Calculated properties

We ran G0W0@ωB97X-D3(BJ)//ωB97X-D3(BJ) on gaseous CuF(dmap) (name: (1-dimethylamino-2-propoxo)fluorocopper) (remark: not checked against measurements) and found that its binding energy of occupied level 37 (counted from the highest, with levels of like energy grouped) is 17.6 eV, its binding energy of occupied level 38 (counted from the highest, with levels of like energy grouped) is 19.2 eV, its binding energy of occupied level 39 (counted from the highest, with levels of like energy grouped) is 20.9 eV, its binding energy of occupied level 40 (counted from the highest, with levels of like energy grouped) is 23.1 eV, its binding energy of occupied level 41 (counted from the highest, with levels of like energy grouped) is 24.0 eV and its binding energy of occupied level 42 (counted from the highest, with levels of like energy grouped) is 24.5 eV.
We ran r2SCAN+rVV10//rev-vdW-DF2 on the reaction SiCl3I* → SiCl3* + I* on Co/Si-terminated CoSi2(110) (remark: not checked against measurements) and found that its reaction energy (each species adsorbed separately) is -1.43 eV.
We ran HSE06 ΔSCF on r2SCAN geometries on a Ga atom (neighbours O at 1.83, 1.85, 1.87 and 1.88 Å; nearest metal Ga at 2.87 Å; 3.97 Å from the defect) at interstitial H (charge +1; as a hydroxyl; nearest metals Ga at 2.3 Å, Ga at 2.4 Å, Ga at 2.6 Å, Zn at 2.6 Å and Zn at 3.0 Å) in amorphous ternary oxide containing gallium and zinc in a mole ratio of 2 to 1 (remark: not checked against measurements; a learned potential made the glass; without the cell's charged background, about 0.2 eV higher per unit of positive charge) and found that its core-level Ga 2p binding-energy shift (relative to its element's mean in the defect-free film) is 0.06 eV.
We ran transition-state theory on r2SCAN+rVV10 on an O adatom on bare InAs(110) (remark: this method missed its lab check on barriers; the saddle lies beneath the surface; may depend on the cell and k-mesh; the prefactor is assumed, and may be tenfold off) and found that its rate per path of hopping in the easiest direction (25 °C) is 2.3e-12 s⁻¹, its rate per path of hopping in the easiest direction (100 °C) is 2e-07 s⁻¹, its rate per path of hopping in the easiest direction (250 °C) is 0.082 s⁻¹ and its rate per path of hopping in the easiest direction (400 °C) is 110 s⁻¹.
We ran HSE06 on r2SCAN geometries on S-doped 3C-SiC (F-43m, 7.6×10²⁰ cm⁻³, 1.56% of Si sites substituted) (periodic impurity array (q = 0), undoped r2SCAN latt. params., site sym. -43m, w/o SOC) (remark: not checked against measurements; another form is close in energy, and other methods may prefer it) and found that its Fermi level above the conduction band edge is 0.614 eV.
We ran dielectric-dependent r2SCAN hybrid on r2SCAN geometries on S substituting for Si at the interstitial-type Frank partial in Si [Fd-3m, no. 227] (Burgers vector 1/3⟨111⟩, line along ⟨110⟩, fault plane (111), core structure: 5/7 ring, with every atom fourfold, one defect per 15.4 Å of line) (remark: the same calculation in r2SCAN missed its lab check) and found that its binding energy to the dislocation (positive if they attract, Fermi level at mid-gap, charge 0 at the core and +1 in the bulk) is 1.57 eV.
We ran r2SCAN ΔSCF on r2SCAN+rVV10 geometries on a C atom (in C12H31AlN3; bonded to 3 H and C; 1.6 Å above the adsorbate-free surface's top heavy atom; one of 3 alike) of reacted Al(NEt2)3 (turned into C12H31AlN3 (with H from the slab, on O)) on silanol-terminated SiO2 (α-cristobalite, (101) face) with 4.9 single ≡Si–OH sites per nm² (0.61 nm⁻² coverage) (remark: not checked against measurements; other products may be lower) and found that its core-level C 1s binding-energy shift (relative to C bonded to 3 H and C in gaseous Al(NEt2)3) is -0.10 eV.
When Zr(NMe2)4 adsorbed on bare hexagonal La2O3(0001) (molecular adsorbate, areal density 0.83 nm⁻²) is calculated with r2SCAN+rVV10, the deformation energy of the surface is 0.34 eV, the deformation energy of the adsorbate is 1.05 eV, the interaction energy of the deformed adsorbate and surface is -4.07 eV and the nonlocal dispersion term of the adsorption energy is -1.01 eV.
When thermal ALD of copper onto Cu(111) with alternating Cu(P(CH3)3)Cp and N2H4 pulses, precursor first (doses: 10 Pa for 2 s then 100 Pa for 10 s, with 5 s purges) is calculated with a mean-field microkinetic model on rev-vdW-DF2 (worse than guessing on published processes) (remark: this model missed its lab check; the precursor already loosens a ligand as it lands; the model has no sink for the precursor's carbon, so any that stays limits growth; the precursor may go on decomposing, so the real window may end far lower; the film may be impure), the lowest temperature of the ALD window (scanned from 50 to 400 °C) is 175 °C.
When a B atom (in B2H5; bonded to 3 H and B, and to Ti of the surface) of the adsorbed product of the step B2H6 → H* + B2H5* (B2H6 dissociates at its B-H bond) on pristine TiN (100) facet (0.86 nm⁻² coverage) is calculated with PBEsol ΔSCF on r2SCAN+rVV10 geometries (remark: its lab check passed, but had no case like this; the product may have lower forms), the core-level B 1s binding energy (from the Fermi level, calibrated to one measured line) is 189.66 eV.
When an O atom (bonded to 2 Ga and 1 Zn; 2.94 Å from the defect) at an O vacancy (charge 0; the missing O was bonded to 2 Ga and 1 Zn; nearest metals Ga at 1.6 Å, Ga at 1.7 Å, Zn at 2.6 Å, Ga at 3.0 Å and Ga at 3.3 Å) in amorphous ternary oxide containing gallium and zinc in a mole ratio of 5 to 1 is calculated with r2SCAN (remark: not checked against measurements; a learned potential made the glass; with the core hole its sign may differ), the initial-state O 1s binding-energy shift (relative to its element's mean in the defect-free film) is -0.44 eV and the initial-state O 1s binding-energy shift (relative to the same atom without the defect) is -0.17 eV.
When Cd on Ir's site in IrSi [Pnma] (rich limits set by the pure elements or spontaneous vacancies, ignoring other compounds) is calculated with PBEsol on r2SCAN geometries (remark: not checked against measurements), the solution energy (Ir-rich, Cd from bulk Cd) is 1.78 eV and the solution energy (Si-rich, Cd from bulk Cd) is 0.32 eV.
We ran HSE06 on r2SCAN geometries on an O atom (bonded to 1 In and 3 Zn; 3.56 Å from the defect) at interstitial H (charge -1; as H on metal; nearest metals Ga at 1.6 Å, Zn at 2.2 Å, Zn at 2.6 Å, Ga at 3.1 Å and Ga at 3.2 Å) in amorphous 1:2:1 indium-gallium-zinc oxide (remark: such values missed their lab check; a learned potential made the glass; usually not the lowest form at this charge; includes a lasting rearrangement of the glass) and found that its quadrupole coupling C_Q of ¹⁷O is -2.21 MHz.
When a cluster of 5 In atoms on the bare RuO2(110) surface (lowest-energy isomer identified, without surface reaction) is calculated with r2SCAN+rVV10 (remark: this method missed its lab check; the slab's magnetism may be an artefact; a cluster fell apart in this method), the binding energy per atom against isolated adatoms (positive if bound) is -0.15 eV, the energy to detach one atom as an isolated adatom is -0.07 eV and the binding energy per atom against free atoms (positive if bound) is 3.15 eV.
We ran HSE06 on the Zn(Ga)-Si(Ga) complex in β-Ga2O3 [C2/m, no. 12] (charge +1, spin 1/2, on the Ga site with 4 O at a mean 1.84 Å and the Ga site with 4 O at a mean 1.84 Å, about C1 symmetry, nucleus: O with 2 Ga at 1.91 to 2.03 Å and 1 Zn at 2.02 Å, with the most spin) and found that its net p spin on the atom (in its PAW sphere) is 0.602 electrons.
When an O vacancy holding one H in amorphous In-La oxide (In:La = 5:1) (mean over sites) is calculated with r2SCAN (remark: a learned potential made the glass; not checked against measurements; leaves out levels buried in the valence band, so may be too shallow; some of its traps are shallow in r2SCAN, and may ionise in a larger cell), the filled Kohn-Sham defect level relative to the conduction band minimum (charge -1) is -0.40 eV.
When an In atom (bonded to 5 O at 2.08 to 2.33 Å) in amorphous ternary oxide containing indium and zinc in a mole ratio of 2 to 1 (pristine, quenched model 4) is calculated with HSE06 on r2SCAN geometries (remark: such values missed their lab check, which had only other elements; a learned potential made the glass; the sign means little, as η is near 1), the quadrupole coupling C_Q of ¹¹⁵In is 153 MHz.
When defect complex of an oxygen vacancy and an added sulfur atom near the a-HfO2/a-In2O3 heterointerface (a-HfO2 side of interface 1, d = 0.0 Å) is calculated with HSE06 (remark: one site in one model; a metastable level; the glass itself may hold the carrier; the defect moves or rebonds away from this site; includes a wider rearrangement of the stack; an unsure charge correction; its depth differs with its charge; this method missed its lab check), the transition level above valence band of amorphous In2O3 (+5/+4) is 0.56 eV.
We ran PBE0-D3(BJ)/SMD//B3LYP-D4 on Si-H bond oxidation by H2O2 in aqueous solution (Si cluster model SiH(SiH3)2-H) (extra explicit H2O: 2, etchant: 1 mol/L, reaction type: multistep oxidation) (remark: this method missed its lab check; the change with temperature is unreliable) and found that its log10 of the Eyring rate per bond in s⁻¹ (80 °C, 1 mol/L of etchant) is -7.8.
When the Ca(Al)-C(N) complex in wurtzite AlN (charge +1, spin 1/2, about Cs symmetry, nucleus: N with 4 Al at 1.85 to 1.90 Å, 2.82 Å from the atom with the most spin, mean of 2 alike) is calculated with PBEsol on HSE06 geometries (remark: this charge is never the stable one), the isotropic ¹⁴N hyperfine coupling a is 1.60 MHz, the axial ¹⁴N hyperfine coupling b (A∥ = a + 2b) is 3.65 MHz, the quadrupole coupling eQVzz/h of ¹⁴N is 0.13 MHz and the net spin on the atom (in its Voronoi cell) is 0.068 electrons.
When the ligand transfer F* + SiBr4 → Br* + SiFBr3, which hands Br to a top In atom (originally bonded to 6 F) on InF3(01-12) (periodic surface cell, 1.17 nm² in area) is calculated with ωB97M-V//r2SCAN+rVV10 (remark: not checked against measurements), the energy of the most strongly bound state found (relative to the separated reactants) is -1.59 eV and the reaction energy (from the most strongly bound state found to the separated products) is 0.55 eV.
We ran rev-vdW-DF2 on the dissociation of adsorbed SiBr2N(CH3)2 into adsorbed SiBrN(CH3)2 and adsorbed Br on the Si-terminated (021) surface of C49-TiSi2 (indexed with a < c < b) and found that its Si-Br distance in the transition state (breaking bond) is 2.44 Å, its magnitude of the transition state's imaginary frequency (rigid slab) is 26 cm-1, its net Bader charge on the adsorbate in the transition state is -0.66 e and its zero-point correction to the forward barrier is -0.01 eV.
We ran HSE06 on a Ga dangling bond (backed by two As and one O) near the interface of Al2O3 on cation-terminated In0.5Ga0.5As(001) (0.5 Å into the In0.5Ga0.5As from interface 2, the lower cation-terminated (001) face of In0.5Ga0.5As against Al2O3, total charge 0, reaction: Ga-H + NH3 → Ga-NH2 + H2) (remark: one path at one site in one model; not checked against measurements) and found that its forward barrier is 1.52 eV, its reverse barrier is 1.23 eV and its reaction energy (final less initial state) is 0.29 eV.
We ran HSE06 on Hf(Ga) in zinc-blende GaP [F-43m, no. 216] (charge 0, spin 1/2, about D2 symmetry, nucleus: Hf with 4 P at 2.49 Å, part of the defect and with the most spin) (remark: hardly checked against measurements for such a metal; the orbital term is left out, and may be large; the isotropic part lacks core polarization) and found that its isotropic ¹⁷⁷Hf hyperfine coupling a is -11.0 MHz and its axial ¹⁷⁷Hf hyperfine coupling b (A∥ = a + 2b) is 8.99 MHz.